Simulation summary

At the PET-OMat-S (machine-learned potential) level, Ti2CN in R-3m, no. 166 shows an energy relative to the P-3m1 ordering of -22.70 meV per atom.
According to EAM (force field), Ni3Pt3Fe2 in P4mm, no. 99 has a bulk elastic modulus of 187 GPa.